When the Al$_2$GaSb$_3$(11$\bar{2}$0) surface in P3m1 (8.8 Å film) is calculated with PBE, the mean NN distance is 2.682 Å, the film thickness (nucleus to nucleus) is 7.213 Å and the shortest interatomic contact is 2.669 Å.
We ran PBEsol on the PdTeSe(11$\bar{2}$0) surface in P3m1 (7.8 Å film) and found that its mean NN distance is 2.552 Å, its film thickness (nucleus to nucleus) is 6.168 Å and its shortest interatomic contact is 2.513 Å.
We ran PBEsol on the ZnCdMg$_2$O$_4$(11$\bar{2}$0) surface in P3m1 (6.6 Å film) and found that its mean NN distance is 1.941 Å, its film thickness (nucleus to nucleus) is 5.590 Å and its shortest interatomic contact is 1.855 Å.
We ran PBE on a sheet of Zn$_3$SiGe$_2$Cl$_{18}$ and found that its mean NN distance is 2.325 Å, its distance between the outermost atomic planes is 2.741 Å, its lattice parameter a is 10.68 Å, its avg. distance from Ge to its 6 NNs is 2.336 Å and its avg. distance from Si to its 6 NNs is 2.240 Å.
When a sheet of α-SnO (5 layers) is calculated with PBE+D3(BJ), the mean NN distance is 2.244 Å, the distance between the outermost atomic planes is 21.46 Å and the mean spacing of neighbouring layers is 4.778 Å.
We ran PBEsol on the L10 PtNi(110) surface in P4/mmm (9.5 Å film) and found that its mean NN distance is 2.566 Å, its film thickness (nucleus to nucleus) is 7.538 Å and its shortest interatomic contact is 2.543 Å.
When the GaInSTe(100) surface in Pmn2$_1$ (4.1 Å film) is calculated with PBEsol, the mean NN distance is 2.568 Å, the film thickness (nucleus to nucleus) is 3.213 Å and the shortest interatomic contact is 2.491 Å.
We ran r2SCAN on the Cu$_2$Ni(010) surface in Immm (10.6 Å film) and found that its mean NN distance is 2.464 Å, its film thickness (nucleus to nucleus) is 8.786 Å and its shortest interatomic contact is 2.452 Å.
When a (101) film of Cu$_2$BaAs$_2$ (about 8 Å thick (on the ordered crystal's own axes), with Bi for the outermost As) is calculated with PBEsol, the mean NN distance is 2.617 Å, the distance between the outermost atomic planes is 7.697 Å and the nearest-neighbour separation between a substitutional atom and the host film is 2.623 Å.
We ran PBE+D3(BJ) on a sheet of TiSSe in P3m1 (2 layers) and found that its mean NN distance is 2.452 Å, its distance between the outermost atomic planes is 8.733 Å and its mean spacing of neighbouring layers is 5.638 Å.
When the (010) surface of LaAu in Cmcm (17.0 Å film) is calculated with PBEsol, the mean NN distance is 3.092 Å, the film thickness (nucleus to nucleus) is 14.40 Å and the shortest interatomic contact is 3.024 Å.
When a sheet of ordered GeS$_{0.5}$Se$_{0.5}$ in Pmc2$_1$ (4 layers) is calculated with rev-vdW-DF2, the mean NN distance is 2.488 Å, the distance between the outermost atomic planes is 18.80 Å and the mean spacing of neighbouring layers is 5.391 Å.
When the fluorite-type NiSi$_2$(110) surface (11.4 Å film) is calculated with PBEsol, the mean NN distance is 2.296 Å, the film thickness (nucleus to nucleus) is 9.549 Å and the shortest interatomic contact is 2.254 Å.
We ran PBE on the NbMnO$_4$(100) surface in I$\bar{4}$m2 (7.9 Å film) and found that its mean NN distance is 1.899 Å, its film thickness (nucleus to nucleus) is 6.639 Å and its shortest interatomic contact is 1.790 Å.
When the (001) surface of Li9Al4 in C2/m (15.5 Å film) is calculated with PBEsol, the mean NN distance is 2.694 Å, the film thickness (nucleus to nucleus) is 15.20 Å and the shortest interatomic contact is 2.633 Å.
We ran LDA on the Zn$_3$CdMgS$_5$(11$\bar{2}$0) surface in R3m (5.8 Å film) and found that its mean NN distance is 2.279 Å, its film thickness (nucleus to nucleus) is 4.459 Å and its shortest interatomic contact is 2.217 Å.
When the Mg$_3$F$_2$Br$_4$(100) surface in I4/mmm (15.4 Å film) is calculated with PBEsol, the mean NN distance is 2.261 Å, the film thickness (nucleus to nucleus) is 15.53 Å and the shortest interatomic contact is 1.867 Å.
When the (100) surface of PdF4 in I41md (13.2 Å film) is calculated with PBEsol, the mean NN distance is 1.896 Å, the film thickness (nucleus to nucleus) is 12.79 Å and the shortest interatomic contact is 1.853 Å.
When the (11-20) surface of CaZn2Sb2 in P-3m1 (4.4 Å film) is calculated with LDA, the mean NN distance is 2.695 Å, the film thickness (nucleus to nucleus) is 2.748 Å and the shortest interatomic contact is 2.602 Å.
When a sheet of Bi$_2$Te$_3$ in R$\bar{3}$m (1 layer) is calculated with PBE+D3(BJ), the mean NN distance is 3.093 Å, the distance between the outermost atomic planes is 7.578 Å and the lattice parameter a is 4.346 Å.
We ran PBE on the MoSBr(001) surface in F$\bar{4}$3m (10.1 Å film) and found that its mean NN distance is 2.474 Å, its film thickness (nucleus to nucleus) is 7.885 Å and its shortest interatomic contact is 2.311 Å.
When the ordered ZnSe$_{0.5}$Te$_{0.5}$(11$\bar{2}$0) surface in R3m (6.2 Å film) is calculated with PBEsol, the mean NN distance is 2.446 Å, the film thickness (nucleus to nucleus) is 4.688 Å and the shortest interatomic contact is 2.375 Å.
We ran PBE+D3(BJ) on a sheet of VS$_2$ in P$\bar{3}$m1 (3 layers) and found that its mean NN distance is 2.331 Å, its distance between the outermost atomic planes is 14.20 Å and its mean spacing of neighbouring layers is 5.620 Å.
We ran r2SCAN on the (010) face of Al2InGaTe3Se in Immm (8.8 Å thick layer) and found that its mean NN distance is 2.841 Å, its film thickness (nucleus to nucleus) is 6.256 Å and its shortest interatomic contact is 2.718 Å.